Computed values

compound, space group, functional, remark, result
BCl2O3RbZn2, R32, SevenNet-0 (machine-learned potential), -, elastic constant C44 5.16 GPa; Poisson's ratio from the Hill-averaged bulk and shear moduli 0.313; polycrystalline longitudinal sound velocity 3.688 km/s; polycrystalline transverse sound velocity 1.925 km/s; elastic-constant Debye temperature TD 227.1 K
magnesium cyanamide, C2/m, DFT (PBEsol), doubtful: it relaxed to a cell whose proportions differ from the given one's by over 8%, elastic constant C44 2.88 GPa; Poisson's ratio from the Hill-averaged bulk and shear moduli 0.385; polycrystalline longitudinal sound velocity 7.450 km/s; polycrystalline transverse sound velocity 3.227 km/s; elastic-constant Debye temperature TD 490.1 K
Cd6Hg2Se5Te3, P3m1, PET-OMat-S+D3(BJ) (machine-learned potential), -, elastic constant C44 10.90 GPa; Poisson's ratio from the Hill-averaged bulk and shear moduli 0.372; polycrystalline longitudinal sound velocity 3.148 km/s; polycrystalline transverse sound velocity 1.422 km/s; elastic-constant Debye temperature TD 151.8 K
CdS4Sn3, P4/mmm, hybrid DFT (HSE06), -, elastic constant C44 16.24 GPa; Poisson's ratio from the Hill-averaged bulk and shear moduli 0.288; polycrystalline longitudinal sound velocity 4.279 km/s; polycrystalline transverse sound velocity 2.333 km/s; elastic-constant Debye temperature TD 270.1 K
AlCaCuY, F-43m, hybrid DFT (HSE06), -, elastic constant C44 44.72 GPa; Poisson's ratio from the Hill-averaged bulk and shear moduli 0.271; polycrystalline longitudinal sound velocity 4.819 km/s; polycrystalline transverse sound velocity 2.703 km/s; elastic-constant Debye temperature TD 312.2 K
Hf2N2Te, P6_3/mmc, PET-OMAD-S (machine-learned potential), -, elastic constant C44 69.12 GPa; Poisson's ratio from the Hill-averaged bulk and shear moduli 0.302; polycrystalline longitudinal sound velocity 4.694 km/s; polycrystalline transverse sound velocity 2.502 km/s; elastic-constant Debye temperature TD 330.3 K
Ga2In3Sb5, I-4m2, PET-OMAD-S (machine-learned potential), -, elastic constant C44 29.80 GPa; Poisson's ratio from the Hill-averaged bulk and shear moduli 0.283; empirically estimated Vickers hardness 3.385 GPa; polycrystalline longitudinal sound velocity 3.623 km/s; polycrystalline transverse sound velocity 1.992 km/s; elastic-constant Debye temperature TD 207.9 K
AlAu2CaMg, I-4m2, MACE-MPA-0 (machine-learned potential), -, elastic constant C44 20.04 GPa; Poisson's ratio from the Hill-averaged bulk and shear moduli 0.374
CuGa3Mg3Pd2, P-62m, PET-OMat-S (machine-learned potential), -, elastic constant C44 46.81 GPa; Poisson's ratio from the Hill-averaged bulk and shear moduli 0.306; polycrystalline longitudinal sound velocity 4.509 km/s; polycrystalline transverse sound velocity 2.383 km/s; elastic-constant Debye temperature TD 312.2 K
FeLu2Mn3, R-3m, DFT (PBEsol), -, elastic constant C44 52.55 GPa; largest atomic spin magnetic moment 1.671 μ_B
Ni5Pd, R32, SevenNet-l3i5 (machine-learned potential), -, elastic constant C44 55.69 GPa; Poisson's ratio from the Hill-averaged bulk and shear moduli 0.357; polycrystalline longitudinal sound velocity 5.459 km/s; polycrystalline transverse sound velocity 2.574 km/s; elastic-constant Debye temperature TD 380.2 K
C6HfSi2Ti3, P3m1, PET-MAD-S 1.6+D3(BJ) (machine-learned potential), -, elastic constant C44 44.79 GPa; Poisson's ratio from the Hill-averaged bulk and shear moduli 0.314; polycrystalline longitudinal sound velocity 7.275 km/s; polycrystalline transverse sound velocity 3.791 km/s; elastic-constant Debye temperature TD 545.0 K
Au2BaGaZn, I-4m2, PET-OMat-S (machine-learned potential), -, elastic constant C44 20.51 GPa; Poisson's ratio from the Hill-averaged bulk and shear moduli 0.374; polycrystalline longitudinal sound velocity 2.806 km/s; polycrystalline transverse sound velocity 1.260 km/s; elastic-constant Debye temperature TD 147.0 K
C2SiTi, P3m1, PET-MAD-S 1.6 (machine-learned potential), -, elastic constant C44 94.82 GPa; Poisson's ratio from the Hill-averaged bulk and shear moduli 0.280; polycrystalline longitudinal sound velocity 9.452 km/s; polycrystalline transverse sound velocity 5.227 km/s; elastic-constant Debye temperature TD 763.5 K
AuLaNiZn, R3m, PET-OMat-S (machine-learned potential), -, elastic constant C44 23.04 GPa; Poisson's ratio from the Hill-averaged bulk and shear moduli 0.349; polycrystalline longitudinal sound velocity 3.474 km/s; polycrystalline transverse sound velocity 1.673 km/s; elastic-constant Debye temperature TD 204.4 K
Ga3Mg3Pt2Zn, P-62m, PET-MAD-S 1.6 (machine-learned potential), -, elastic constant C44 49.53 GPa; Poisson's ratio from the Hill-averaged bulk and shear moduli 0.263; polycrystalline longitudinal sound velocity 4.317 km/s; polycrystalline transverse sound velocity 2.447 km/s; elastic-constant Debye temperature TD 320.1 K
Se4Ta, P4/mcc, DFT (r2SCAN), -, elastic constant C44 29.17 GPa; Poisson's ratio from the Hill-averaged bulk and shear moduli 0.225; polycrystalline longitudinal sound velocity 3.912 km/s; polycrystalline transverse sound velocity 2.330 km/s; elastic-constant Debye temperature TD 270.6 K
Ga2LaZn, R-3m, PET-OMAD-S (machine-learned potential), -, elastic constant C44 46.79 GPa; Poisson's ratio from the Hill-averaged bulk and shear moduli 0.280; polycrystalline longitudinal sound velocity 4.069 km/s; polycrystalline transverse sound velocity 2.249 km/s; elastic-constant Debye temperature TD 271.4 K
SrIrCoB2, I-4m2, MACE-MPA-0 (machine-learned potential), -, elastic constant C44 25.32 GPa; Poisson's ratio from the Hill-averaged bulk and shear moduli 0.258; polycrystalline longitudinal sound velocity 4.411 km/s; polycrystalline transverse sound velocity 2.520 km/s; elastic-constant Debye temperature TD 334.9 K
AgRhS2, R-3m, PET-OMat-S (machine-learned potential), -, elastic constant C44 9.10 GPa; Poisson's ratio from the Hill-averaged bulk and shear moduli 0.376
CdF6LaRb, P312, SevenNet-0 (machine-learned potential), -, elastic constant C44 9.54 GPa; Poisson's ratio from the Hill-averaged bulk and shear moduli 0.301; polycrystalline longitudinal sound velocity 2.993 km/s; polycrystalline transverse sound velocity 1.595 km/s; elastic-constant Debye temperature TD 187.7 K
Cr7V, I4/mmm, PET-OMat-S (machine-learned potential), -, elastic constant C44 83.27 GPa; Poisson's ratio from the Hill-averaged bulk and shear moduli 0.288; polycrystalline longitudinal sound velocity 6.986 km/s; polycrystalline transverse sound velocity 3.809 km/s; elastic-constant Debye temperature TD 556.8 K
TiZnGa, P-6m2, SevenNet-l3i5 (machine-learned potential), -, elastic constant C44 40.45 GPa; Poisson's ratio from the Hill-averaged bulk and shear moduli 0.369; polycrystalline longitudinal sound velocity 5.040 km/s; polycrystalline transverse sound velocity 2.294 km/s; elastic-constant Debye temperature TD 307.8 K
Ba3S2Te, P-3m1, PET-OMAD-S+D3(BJ) (machine-learned potential), -, elastic constant C44 37.42 GPa; Poisson's ratio from the Hill-averaged bulk and shear moduli 0.268; polycrystalline longitudinal sound velocity 3.880 km/s; polycrystalline transverse sound velocity 2.184 km/s; elastic-constant Debye temperature TD 224.3 K